| Compound | Case | Functional | Remark | b(⁹¹Zr) (axial hf coupling, A∥ = a + 2b) [MHz] |
|---|---|---|---|---|
| m-zirconia | La–Cl defect pair (La_Zr–Cl_O), charge +1, spin 1/2, on the O site with 3 Zr at a mean 2.09 Å, about C1 symmetry, nucleus: Zr with 6 O at 2.03 to 2.32 Å and 1 Cl at 2.49 Å, 2.32 Å from the atom with the most spin | PBEsol on HSE06 geometries | this charge is never the stable one; the isotropic part lacks core polarization | -0.46 |